DFT results

Crystal & Space group & Theory & Result \\
\hline
SrO2 & I4/mmm & HSE06 & calculated E$_{g}$ (direct) 4.67 eV \\
Fe$_{2}$CoAl & No. 71 & r²SCAN & site magnetic moment (max.) 2.70 μB; saturation magnetic polarisation J$_{s}$ 1.58 T; Fermi-level spin polarization magnitude 40 %; E(lowest non-FM order) − E(FM) 97 meV per magnetic atom \\